First-principles data

We ran r2SCAN+rVV10 on Na2CaPuBr8 (space group P2/m) and found that its Pu spin moment magnitude (with SOC) is 3.83 μ_B and its spin contribution to the total magnetic moment with SOC is 3.86 μB per formula unit. When CsSiB3O7 (space group Pna21, No. 33) is calculated with DFT (r2SCAN), the effective mass of electrons is 0.53 mₑ. We ran DFT (r2SCAN) on Sc3Mg2Ru (space group Cmmm, No. 65) and found that its absorptive part of the interband relative permittivity at 3 eV is 11 and its absorptive part of the interband relative permittivity at 5 eV is 6.9. We ran DFT (r2SCAN) on Sr3IrSn3 (space group C2/m, No. 12) and found that its Ir–Sn nearest-neighbor distance is 2.68 Å, its NN Sn–Sn separation is 2.95 Å, its Sr–Sn nearest-neighbor distance is 3.31 Å and its Sr–Ir nearest-neighbor distance is 3.33 Å. We ran r2SCAN+U+rVV10 on Ag3MnBr7 (space group Cm, No. 8) and found that its enthalpy of formation is -0.5 eV atom⁻¹. We ran r2SCAN+rVV10 on C13H13ClN4O6 (space group P-1, No. 2) and found that its hole effective mass along b is 3.8 mₑ and its mh* (6° from a) is 26 mₑ. We ran DFT (r2SCAN) on Mg3NiAg2 (space group P4/mmm) and found that its plasma frequency is 6.35 eV, its Fermi velocity vF (rms) is 8.03 ×10⁵ m/s, its λ × ρ0 is 11.3 ×10⁻¹⁶ Ω m², its minimum unscreened plasma frequency is 5.74 eV, its Drude plasma energy (maximum over directions) is 6.64 eV and its resistivity × MFP along the best axis is 10.2 ×10⁻¹⁶ Ω m². We ran r2SCAN+rVV10 on Cs3La2NpTe6 (space group C2/m, No. 12) and found that its magnetization is 0.092 T.